compound	symmetry	system	theory	remark	result	observed
vanadium(II) fluoride (VF2)	P42/mnm	-	r2SCAN+U	-	density ρ 3.94 g cm⁻³; energy above the lowest-energy combination of other phases -142 meV/atom	density = 3.96 g/cm³ (293 K)
MnAg3F6	C2/m	-	r2SCAN+U	the magnetic order is undecided	maximum on-site magnetic moment 3.32 μB; μ_0M_s 0.00 T; energy of the lowest non-ferromagnetic order relative to the ferromagnetic state 0.0 meV per magnetic atom	-
N2S5O5	P1	no spin	r2SCAN+D4	-	density ρ 2.06 g cm⁻³	-
TaTl3S4	I-43m	-	DD-r2SCANH with spin-orbit coupling	-	DD-r2SCANH minimum direct gap minus fundamental gap 0.25 eV	-
Pd2MgLa2	P4/mbm	-	DFT-r2SCAN	-	net spin moment 0.0 Bohr magnetons per atom	-
orthorhombic chromium orthovanadate	-	-	DFT-r2SCAN	-	net spin moment 0.0 Bohr magnetons per atom	-
Ir2CaB2	I4/mmm	-	DFT-PBE	-	calculated Eg 0.0 eV	-
beryllium hydroxide (Be(OH)2)	P31	-	DFT-r2SCAN	-	calculated Eg 5.7 eV	-
Mo3SiO8	P3m1	-	DFT-HSE06	-	calculated Eg 2.3 eV	-
PtBa	P63/mmc	-	r2SCAN+rVV10	-	modulus of rigidity 20 GPa; tensile modulus 53 GPa	-
Mg7Al2O10	P2/m	-	r2SCANh	-	calculated minimum direct band gap 6.04 eV; density ρ 3.63 g cm⁻³	-
Li2MgZrO4	I-4m2	-	DFT-HSE06	-	calculated minimum direct band gap 4.93 eV	-